Simulation summary

HSE predicts that hexagonal BaAl2O4(0001) surface (space group P6_322) (Al-terminated, with 3 O beneath, from the bulk band edges) has an ionization potential (IP) of 7.08 eV.
r²SCAN gives monoclinic Bi3In5S12(10-1) surface (space group C2/m) (S-terminated, with S and In beneath, from the bulk band edges) an ionization potential (IP) of 6.13 eV.
r2SCAN+U predicts that monoclinic MgCr3O9(11-2) surface (space group Cc) (terminated by half a layer of O, with MgO and CrO beneath, from the bulk band edges) has an ionization potential (IP) of 6.29 eV.
HSE predicts that tetragonal LaCuOTe(001) surface (space group P4/nmm) (terminated by half a layer of Cu, with Te beneath, from the bulk band edges) has an ionization potential (IP) of 5.28 eV.
HSE predicts that orthorhombic perovskite LaGaO3(100) surface (O-terminated, with LaGaO beneath, from the bulk band edges) has an ionization potential (IP) of 7.32 eV.
r²SCAN predicts that tetragonal ordered Mg0.25Zn0.75S(001) surface (space group I-42m) (terminated by half a layer of Zn, with 2 S beneath, from the bulk band edges) has an ionization potential (IP) of 6.11 eV.
r2SCAN+rVV10 predicts that monoclinic As4Se2S3(11-1) surface (space group C2/c) (Se-terminated, with As beneath, from the bulk band edges) has an ionization potential (IP) of 5.30 eV.
r2SCAN+U gives rhombohedral CoMoF6(01-12) surface (space group R-3) (terminated by half a layer of F, with 2 F and CoMo beneath, from the bulk band edges) an ionization potential (IP) of 7.53 eV.
r2SCAN+rVV10 gives cubic K2PtBr6(111) surface (KBr3-terminated, with Pt beneath, from the bulk band edges) an ionization potential (IP) of 6.44 eV.
HSE gives 2H delafossite AgInO2(10-10) surface (AgO2-terminated, with 2 In beneath, from the bulk band edges) an ionization potential (IP) of 6.50 eV.
HSE gives tetragonal Ca2Bi(110) surface (space group I4/mmm) (terminated by half a layer of Ca, with CaBi beneath, from the bulk band edges) an ionization potential (IP) of 2.49 eV.
r2SCAN+rVV10 gives monoclinic BaSeF(111) surface (space group C2/m) (Se-terminated, with F beneath, from the bulk band edges) an ionization potential (IP) of 4.61 eV.
r²SCAN gives triclinic NaCuZr2F11(010) surface (space group P-1) (F-terminated, with F beneath, from the bulk band edges) an ionization potential (IP) of 8.43 eV.
r²SCAN predicts that monoclinic Ga2O3(20-1) surface (Ga-terminated, with O beneath, from the bulk band edges) has an ionization potential (IP) of 8.31 eV.
HSE predicts that orthorhombic Ba6Bi2Te3O18(001) surface (space group Immm) (terminated by 2 O, with BiTeO2 beneath, from the bulk band edges) has an ionization potential (IP) of 6.46 eV.
r²SCAN gives cubic NiAlCr4S8(310) surface (space group F-43m) (terminated by NiCrS2 (out of NiAlCr2S4), with half a layer of Cr2S4, AlCrS2 (out of NiAlCr2S4) and Cr2S4 beneath, from the bulk band edges) an ionization potential (IP) of 5.38 eV.
r2SCAN+U predicts that orthorhombic SmCoO3(121) surface (terminated by 4 O, with O beneath, from the bulk band edges) (remark: 4f levels left out) has an ionization potential (IP) of 6.78 eV.
HSE predicts that rhombohedral Sc3GaO6(10-11) surface (space group R-3) (terminated by half a layer of Sc, with O and ScO2 beneath, from the bulk band edges) has an ionization potential (IP) of 6.70 eV.
HSE predicts that tetragonal ordered CuGa0.5Al0.5Te2(110) surface (space group I-4) (CuAlTe2-terminated, with CuGaTe2 beneath, from the bulk band edges) has an ionization potential (IP) of 5.32 eV.
r2SCAN+U gives the (1-11) surface of MgFe(CO3)2 (space group P-1) (ending in 2 O over MgFeC2O2, from the bulk band edges) an ionization potential (IP) of 5.93 eV.
HSE predicts that monoclinic C2H10AlB5N2O10(010) surface (space group Pc) (terminated by H (out of OH), with O (out of OH) and H beneath, from the bulk band edges) has an ionization potential (IP) of 8.37 eV.
HSE predicts that monoclinic La2Ti3O9(31-3) surface (space group C2/m) (terminated by half a layer of O, with La2Ti3O3 beneath, from the bulk band edges) has an ionization potential (IP) of 7.48 eV.
HSE predicts that monoclinic NiCr2Se4(20-1) surface (space group C2/m) (Se-terminated, with Cr beneath, from the bulk band edges) has an ionization potential (IP) of 5.65 eV.
HSE gives monoclinic LaNb3O9(110) surface (space group C2/m) (terminated by 2 O (out of NbO2), with Nb (out of NbO2) and O beneath, from the bulk band edges) an ionization potential (IP) of 9.21 eV.